We ran r²SCAN + transition-state theory on amorphous indium tin oxide (In:Sn = 5:1 in atomic ratio) with interstitial hydrogen (average of all samples) (remark: a learned potential made the glass; the activation energy is too high, to judge by measurements on In-Ga-Zn oxides) and found that its log₁₀(D / cm² s⁻¹) at 100 °C for EF = E_CBM, including trapping at q = -1 is -19.3, its log₁₀(D / cm² s⁻¹) at 200 °C for EF = E_CBM, including trapping at q = -1 is -15.6, its log₁₀(D / cm² s⁻¹) at 300 °C for EF = E_CBM, including trapping at q = -1 is -13.1 and its log₁₀(D / cm² s⁻¹) at 400 °C for EF = E_CBM, including trapping at q = -1 is -11.4.

We ran ωB97M-V/SMD//B3LYP-D4 on the intermediate in aqueous HO2⁻ oxidation of the Si-Si bond in the SiH2(SiH3)-SiH3 silicon cluster model (6 further explicit waters, etchant at 1 mol/L, multistep oxidation; at this point: with the bond whole) and found that its Wiberg bond index of the Si–Si bond to the leaving group is 0.93, its IAO partial charge of the central Si is 0.14 e and its IAO charge q(Si) of the leaving atom is 0.53 e.

We ran DFT-r2SCAN on (111) cleavage through a layer of substitutional Bi on Cu sites in cubic copper in Fm-3m (Bi sheet density 18.09 nm⁻² (1 per primitive in-plane cell), no net charge, cleaved between atomic layers 2.06 Å apart, then relaxed with Bi on the surface) and found that its Bi Bader charge is 0.03 e, its minimum Bi-Bi distance is 2.527 Å and its vertical position of Bi with respect to the outermost host atom (positive outward) is 2.95 Å.

When the etch step *Zn + *OH + HI(g) → *Zn-I + H2O(g) (HI turning OH into H2O) on hydroxylated wurtzite ZnO(0001) slab with 5.6 bridging OH per square nanometre (supercell cross-section 1.08 nm²) is calculated with RPBE//r²SCAN+rVV10 (remark: not checked against measurements; a better way to the gas may need less; no saddle was found; the polar slab has an unscreened field), the effective barrier (largest energy rise from an earlier to a later state along the pathway, including desorption) is 0.59 eV.

We ran rev-vdW-DF2 on one Zr atom filling a single Ta vacancy 0.8 Å beneath the Si-terminated (10-12) facet of TaSi2 and found that its Zr height above the topmost atoms of the clean surface is -0.56 Å, its Δr(Zr) relative to the lattice site is 0.23 Å, its distance between Zr and the closest Si atom is 2.66 Å, its distance between Zr and the closest Ta atom is 3.26 Å, its net Bader charge of Zr is 1.25 e and its maximum displacement of the host atoms is 0.16 Å.

We ran DFT-HSE06 on interstitial Cu inside the layer in free-standing monolayer 2H-MoSe2 (remark: the same atoms are lower as another defect; not checked against measurements) and found that its binding energy of the free neutral atom to the sheet (positive if bound) is -1.87 eV.

When the band of the skeletal bend at N bonded to two C and two Ir (mixed with the rock of CH3 bonded to N; the highest in wavenumber of 3 such; one mode per cell) at the reacting site before the step SiMe3* → SiMe2* + Me* (earlier: SiMe3(NMe2) dissociates at its bond to NMe2) on clean Ir(111) (supercell cross-section 1.0 nm²) is calculated with DFT-PBEsol (remark: not checked against measurements), the absolute IR intensity A per cell (E-field perpendicular to the surface) is 0.1 km/mol.

We ran ωB97X-D3(BJ) on the transition state of the gas-phase protolysis BF(CH3)2 + HF → BF2CH3 + CH4 (singlet path) and found that its imaginary frequency magnitude is 1153 cm⁻¹, its B–H bond length (additional bond between the reactants) is 1.49 Å, its B-H MBO (additional reactant–reactant bond) is 0.15 and its q_Hirshfeld (first reactant fragment) is -0.01 e.

We ran rev-vdW-DF2//r²SCAN+rVV10 on the ligand transfer F* + HCOOH → HCOO* + HF, which hands HCOO to a top Zr atom (originally bonded to 6 F) on β-ZrF4(100) surface (1.54 nm^2 surface supercell) (remark: not checked against measurements) and found that its binding energy of the reactant on the surface before reaction (negative if bound) is -1.32 eV, its reaction energy with products still adsorbed, relative to the separated reactants is -0.13 eV and its energy of reaction from isolated reactants to desorbed products, with the surface in its most stable structure found is -0.33 eV.

When the reaction Sn(NMe2)4 → Sn(NMe2)3* + NMe2* (dissociative adsorption) on bare TiO2(101) in the anatase structure (slab area 1.16 nm² per cell) is calculated with HSE06-D3(BJ)//r²SCAN+rVV10, the calculated HOMO–LUMO gap of the thin slab before reaction (including surface states) is 4.04 eV, the energy of the slab's highest occupied state with respect to vacuum prior to reaction is -8.58 eV, the E_LUMO − E_vac of the slab before reaction is -4.55 eV and the calculated band gap Eg of the thin slab with its surface states in the product-adsorbed configuration is 2.17 eV.

When Hf on Al's site next to a vacancy of Al in α-Al2O3 in R-3c (charge -3, spin 1/2, about C1 symmetry, nucleus: Al with 6 O at 1.86 to 1.95 Å, part of the defect, 3.58 Å from the atom with the most spin) is calculated with DFT-HSE06 (remark: the sign means little, as η is near 1), the ²⁷Al nuclear quadrupole coupling constant (NQCC) is 5.14 MHz and the quadrupolar asymmetry parameter ηQ is 0.99.

We ran r²SCAN-D4/SMD//B3LYP-D4 on W-N scission by HCl at an oxidized W nitride surface (aqueous, cluster model WO2(OH)-NHWO2OH) (with 3 extra waters treated explicitly, 1 mol L⁻¹ preassembled etchant, metal first coordinates the incoming group) (remark: this method missed its lab check; the change with temperature is unreliable; the metal has fewer neighbors than in many solids, so may react far more easily than its film; the metal may hold too few waters; ωB97M-V's barriers on metals are below measured ones; forms with a further bridge, which can be much lower, were left out) and found that its base-10 logarithm of the per-bond Eyring rate in s⁻¹ at 80 °C and a pre-associated etchant concentration of 1 mol L⁻¹ is 9.8.

When the etch step (*Si)3CH + H(g) → (*Si)2CH2 + *Si• (H• breaking the C-Si back bond, from the C side) on (000-1)-oriented 4H-SiC in which every outermost carbon atom carries one hydrogen atom (supercell cross-section 0.98 nm²) is calculated with HSE06-D3(BJ)//r²SCAN+rVV10 (remark: on the hexagonally stacked one of this polytype's two terraces), the calculated HOMO–LUMO gap of the thin slab before the step, including surface states is 3.52 eV, the energy of the highest occupied state of the initial slab, referenced to vacuum is -4.48 eV, the vacuum-aligned LUMO level of the starting slab is -0.96 eV, the calculated gap between the highest occupied and lowest unoccupied levels of the thin slab at the TS, including surface states is 1.03 eV and the calculated energy gap Eg of the thin slab with its surface states after reaction, before product desorption is 1.64 eV.

When a single Al adatom on bare CoSi2(111), ending in a Si-Co-Si trilayer is calculated with r²SCAN+rVV10 (remark: this method missed its lab check on barriers), the activation energy for adatom hopping along the easiest direction is 1.104 eV.

We ran HSE06-D3(BJ) on the band of the O-H stretch of hydrogen-bonded OH bonded to Hf and Si (one mode per cell) at the reacting site before the step O-HfCl3* + H2 → O-HfHCl2* + HCl (earlier: HfCl4 binds at O-H and loses Cl as HCl) on α-cristobalite SiO2(101) surface with 4.9 single silanol groups per nm² (supercell cross-section 1.6 nm²) (remark: such values missed their lab check in r2SCAN+rVV10) and found that its harmonic vibrational frequency is 3656 cm⁻¹.

When the elementary step H2O* → OH* + H* on Cl-covered Rh(211) with 5.6 preadsorbed Cl atoms per nm² (cell cross-section 1.07 nm^2) is calculated with harmonic transition-state theory on rev-vdW-DF2 (remark: this method missed its lab check on clean surfaces' barriers), the log10 k_fwd (s⁻¹) at 200 °C is 2.8, the log10 k_fwd (s⁻¹) at 300 °C is 4.6, the log10 k_fwd (s⁻¹) at 400 °C is 5.8, the common logarithm of the rate constant of the back reaction in s⁻¹ per site, at 300 °C and unit coverages is 8.0 and the common logarithm of the reaction probability per surface collision from the gas phase at 300 °C, layer blocking not included is -5.4.

When an O atom (of a hydroxyl; neighbours Ga at 1.97 Å (which has 5 O), Ga at 1.97 Å (5 O); H at 0.974 Å; 0.97 Å from the defect) at interstitial H (charge +1; as a hydroxyl; nearest metals Ga at 2.4 Å, Ga at 2.5 Å, Ga at 2.9 Å, Ga at 2.9 Å and In at 3.4 Å) in a-InGaZnO (In:Ga:Zn = 2:3:1) is calculated with r²SCAN with a full core hole (remark: such values missed their lab check; a learned potential made the glass), the change in oxygen K-edge X-ray absorption onset energy from that of the same atom without the defect is 1.79 eV and the defect-induced shift of the same atom's O K-edge absorption centroid is 0.80 eV.

We ran r²SCAN+rVV10 on the band of the Hf-N stretch of N bonded to two C and Hf (mixed with the torsion of CH3 bonded to N; one mode per cell) at the reacting site after the step SiMe2(NMe2)2 → SiMe2(NMe2)* + NMe2* on bare monoclinic HfO2(-111) (1.3 nm² cell) (remark: such values missed their lab check in r2SCAN+rVV10; the product may have lower forms; less sure, as it couples to atoms that were held) and found that its harmonic vibrational frequency is 313 cm⁻¹ and its harmonic freq. (deuterated, H → D) is 280 cm⁻¹.

When a Si dangling bond (backed by two Si and one O) with B in place of the Si near the interface of HfSiO4 on Si(001) (0.6 Å into the Si from interface 2, the lower (001) face of Si against HfSiO4) is calculated with DFT-HSE06 (remark: one site in one model; not checked against measurements), the passivation reaction energy (negative if exothermic) exchanging atoms with α-rhombohedral B and Si (Fermi level at mid-gap of Si) is -0.44 eV.

When the removal of one surface atom as GeF4(g) on fluorine-terminated rutile GeO2(110) slab (5.6 on-top and 5.6 bridge-site F per nm²) that has adsorbed 0.9 HF per nm² (1.07 nm^2 surface supercell) is calculated with HSE06//r²SCAN+rVV10 (remark: not checked against measurements; an upper bound; sensitive to the slab's thickness), the energy of removal at the most favourable site found, using surface ligands where any are needed is 2.16 eV.

When the band of the bend of GeH bonded to three Ge (10 modes per cell) at the reacting site before the step Ge-H* + SiMe3(NMe2) → Ge-SiMe3* + HNMe2 on Ge(111) with a full monolayer of H in on-top sites (supercell cross-section 1.2 nm²) is calculated with rev-vdW-DF2, the intensity-weighted band centre (harmonic) is 534 cm⁻¹.

When an O vacancy near the interface of amorphous SiO2 on single-layer MoS2 (site in the amorphous SiO2 film, 4.0 Å off interface 2, CN = 2 (Si)) is calculated with r²SCAN+rVV10 (remark: one site in one model; shallow levels aren't counted), the energetically favoured defect charge q throughout the energy gap of single-layer MoS2 is 0.00 e.

We ran DFT-r2SCAN on an O atom (bonded to 2 In and 2 Zn at 1.95 to 2.51 Å) in amorphous In-Zn oxide (In:Zn = 2:1) (defect-free, quenched sample 7) (remark: such values missed their lab check; a learned potential made the glass) and found that its electric quadrupole coupling constant C_Q of the O-17 nucleus is 2.41 MHz and its ηQ is 0.07.

We ran rev-vdW-DF2 on the band of the antisymmetric deformation of CH3 bonded to Ga (mixed with the antisymmetric deformation of CH3 bonded to Al; 2 modes per cell) at the reacting site before the step AlMe2* → AlMe* + Me* (earlier: AlMe3 monomer dissociates at its bond to Me) on bare amorphous InGaZnO4 (1.2 nm² cell) (remark: such values missed their lab check in r2SCAN+rVV10; one small patch, and a learned potential made the glass) and found that its intensity-weighted band centre (harmonic) is 1400 cm⁻¹.